- AuCuSn2 (P3m1): PET-OMAD-S (machine-learned potential) B0 84 GPa
- Ca4AsSbO (I4mm): DFT-PBEsol B0 54 GPa